Computed values

BiI in Pm-3m, No. 221 / PET-OMAD-S (machine-learned potential) (remark: doubtful: it includes the strain energy of another functional's geometry) / E_form 0.07 eV/atom [experiment: BiI (C2/m): formation enthalpy -13.33 kcal/mol (298 K)]
Pb2SeTe in R-3m, No. 166, biaxial ε∥ = -1%, (0001) plane / PBEsol / average volume per atom 30.5 A^3/atom
LaLuO3 in P3m1, No. 156 / PBE+D3(BJ) / electron effective mass 1.63 m₀
YLuF6 in P2/m, No. 10 / PBEsol / cell parameter a 4.296 Å / cell parameter along the b axis 3.892 Å / c-axis length 6.740 Å / theoretical density 5.569 g/cc / mean nearest-neighbor separation 2.214 Å / conventional-cell β 90.03 °
GeSn3 in P-4m2 / PBE / theoretical density 5.339 g/cc / mean nearest-neighbor separation 2.759 Å / cell parameter a 4.549 Å / c-axis length 6.444 Å / mean Sn-site bond distance (CN = 4) 2.808 Å
Li2SrTaNbO7 in Cmmm, No. 65 / PBEsol / average volume per atom 11.7 A^3/atom
TiRuNiIr in P4mm, No. 99 / PET-OMat-S (machine-learned potential) / E_form -0.20 eV/atom
LiGaHf2O6 in Pmm2 / HSE06@PBE / calculated energy band gap 3.08 eV
NaRu3Si2 in P6/mmm / PET-OMat-S (machine-learned potential) / average volume per atom 16.2 A^3/atom
MgSiNi3 in Pm-3m / PBEsol / calculated energy band gap 0.00 eV
V2WMoS8 in Pmm2, No. 25, biaxial ε∥ = +1.5%, (010) plane / PBE+D3(BJ) / cell parameter a 3.193 Å / cell parameter along the b axis 11.69 Å / c-axis length 5.542 Å / theoretical density 5.125 g/cc / mean nearest-neighbor separation 2.367 Å / smallest first-neighbour distance of molybdenum 2.395 Å
RbK3EuBr6 in R-3c / PBE+U / largest single-site spin moment (m_max) 6.740 μB